Calculated properties

NbNaO$_{2}$ (space group P6$_{3}$/mmc) by r²SCAN -> hole eff. mass (ab plane) 0.59 m_0, m$_{h}$* (∥ c) 1.4 m_0